Calculated properties

At the PBEsol on HSE06 geometries level, a Ge dopant on an Al site paired with a vacancy on the Al sublattice in AlN (charge 0, spin 1, about C1 symmetry, nucleus: N with 3 Al at 1.87 to 1.88 Å, with the most spin) shows an isotropic ¹⁴N hyperfine coupling a of 10.6 MHz, an axial ¹⁴N hyperfine coupling b (A∥ = a + 2b) of 14.9 MHz, a quadrupole coupling eQVzz/h of ¹⁴N of 4.22 MHz and a net spin on the atom (in its Voronoi cell) of 0.662 electrons.